Calculated properties

CrAs (Pnma), (010) face, t_film = 3.6 Å by r2SCAN meta-GGA -> WF 5.31 eV
TiGeSi (C2/c), (001) face, t_film = 6.5 Å by GGA-PBE -> WF 3.94 eV
RuIr (P-6m2), (11-20) surface, 4.1 Å film by GGA-PBE -> WF 4.86 eV
W4Re (R-3m), (0001) face, t_film = 4.5 Å by DFT-LDA -> WF 4.18 eV
δ-TiH2, (111) face, t_film = 7.7 Å by optB88-vdW -> WF 4.36 eV
PtPdSi2 (Pmc21), (010) surface, 18.2 Å film by rev-vdW-DF2 -> WF 5.06 eV
Ru, (10-10) face, t_film = 9.3 Å by GGA-PBE -> WF 4.75 eV; vs experiment: work function 4.6 eV (single crystal, (10-10) face, recommended from several methods)
Zr3C2N (P-31m), (10-10) face, t_film = 14.6 Å by GGA-PBE -> WF 2.40 eV